Computed values

At the MACE-MPA-0 (machine-learned potential) level, the (100) facet of Sc₂Al₃Ge₂ [C2/m] (slab thickness = 4.8 Å) shows a surface energy γ of 1.05 J m⁻².
At the PBEsol level, Sc₅Si₂Te [Fmmm] shows a near-Fermi-level density of states (DOS, window half-width ≈ 0.4 eV) of 1.254 states/eV per atom.
According to r2SCAN, the (112̄0) facet of CaAgF₃ [R3c] (slab thickness = 5.9 Å) has a VBM depth below vacuum of 6.04 eV.
At the PBEsol level, the (100) facet of UCoP₂ [P4/nmm] (slab thickness = 7.3 Å) shows a WF of 3.97 eV.
At the PBEsol level, the (110) facet of Rh₅Pt₃ [P4/mmm] (slab thickness = 7.7 Å) (remark: doubtful) shows a near-Fermi-level density of states (DOS, window half-width ≈ 0.2 eV) of 1.613 states/eV per atom.
At the PBEsol level, lanthanum on the barium site (La_Ba) (4-fold site) in Ba₄Mg₃ [I4/mmm] (1/20 substitution) shows a ΔE_sub of 0.45 eV.
At the r2SCAN level, the (100) facet of GeSc₂Te₄ [I4̄m2] (slab thickness = 8.8 Å) shows a VBM depth below vacuum of 4.85 eV.
At the r2SCAN level, Pb substituting for Bi (8-fold site) in Bi3O4Br [P4/mmm] (1 in 12) shows a lattice parameter a of 3.946 Å, a cell parameter along the c axis of 9.356 Å, an average distance from the dopant site to its 8 nearest neighbors of 2.469 Å and a volume change per atom of -0.060 %.
According to r2SCAN, molybdenum on the titanium site (Mo_Ti) in SrTiIr [P4/nmm] (1/8 substitution) has a near-Fermi-level density of states (DOS, window half-width ≈ 0.4 eV) of 0.869 states/eV per atom.
At the PBEsol level, lithium on the molybdenum site (Li_Mo) in TaMoN [P4/nmm] (25% Li substitution) shows a near-Fermi-level density of states (DOS, window half-width ≈ 0.4 eV) of 0.418 states/eV per atom.
According to HSE03+SOC, the (110) facet of ordered Sn₀.₂₅Ge₀.₇₅ [Imm2] (H-terminated 11.9 Å slab) has a calculated energy band gap of 0.87 eV.
According to PBEsol, the (110) facet of Sr₃Pt₄Ge₂ [C2/m] (slab thickness = 7.9 Å) has a surface energy γ of 0.99 J m⁻².
According to LDA, a neutral copper vacancy (V_Cu) (site 1 of 2) in TiCu₃S₄ [I4̄2m] (relative to the pure elements, supercell of 32 atoms) (remark: doubtful: it includes the strain energy of another functional's geometry) has a formation energy E_f of 1.59 eV.
According to r2SCAN, ruthenium on the indium site (Ru_In) in InGaS₃ [P6₁] (1/6 substitution) has a lattice parameter a of 6.750 Å, a cell parameter along the c axis of 17.99 Å, an average distance from the dopant site to its 5 nearest neighbors of 2.350 Å and a volume change per atom of -1.067 %.
At the PBEsol level, a neutral B interstitial in ZrMnRh2 [P4/mmm] (32-atom cell, from the pure elements) (remark: not the ground state) shows a formation energy E_f of -0.53 eV.
According to HSE12, ordered Si₀.₂₅Ge₀.₇₅C [Amm2] (remark: doubtful) has an electron effective mass m* of 0.34 mₑ.